When monoclinic HfO2 is calculated with AM05 (remark: doubtful: it includes the strain energy of another functional's geometry), the energy relative to the C2/m structure is -66.70 meV/atom. We ran revPBE on cubic Ba2BiTaO6 (space group Fm-3m) (remark: doubtful: it includes the strain energy of another functional's geometry) and found that its energy relative to the C2/m structure is 14.01 meV/atom. We ran PW91 on cubic Te (space group Pm-3m) (remark: doubtful: it includes the strain energy of another functional's geometry) and found that its energy relative to the C2/m structure is -5.32 meV/atom. When B2 CoFe is calculated with GGA-PBE (remark: doubtful: it includes the strain energy of another functional's geometry), the energy relative to the C2/m structure is -220.7 meV/atom. When orthorhombic ZnSiO3 (space group Ibam) is calculated with MACE-MPA-0 (machine-learned potential), the energy relative to the C2/m structure is -198.3 meV/atom. When cubic Si (space group Ia-3) is calculated with optB86b-vdW, the energy relative to the C2/m structure is 56.43 meV/atom. We ran GGA-PBEsol on post-perovskite Ga2O3 and found that its energy relative to the C2/m structure is 251.2 meV/atom. We ran GFN1-xTB (tight binding) on hexagonal BiSe2 (space group P6_3/mmc) and found that its energy relative to the C2/m structure is 264.2 meV/atom.